Q: What does r2SCAN+U+rVV10 give for CrOBr (chromium oxybromide) [Pmmn]?
A: The calculated band gap is 1.51 eV.

Q: What does PBE give for Lu2NiSn6 [Cmmm]?
A: The shear modulus μ is 36 GPa and the Young modulus is 91 GPa.

Q: What does r2SCAN give for Co2CsS3 [Cmcm]?
A: The average volume per atom is 25.4 Å³/atom.

Q: What does r2SCAN give for MoC [P63/mmc]?
A: The volumetric mass density is 8.83 g/cm³, the decomposition energy (negative if stable) is 113 meV per atom, the E_coh is 6.67 eV/atom and the D(EF) is 0.31 per eV per atom.
As measured, MoC (hexagonal close-packed) has a density of 8.88 g/cm³ (theoretical density).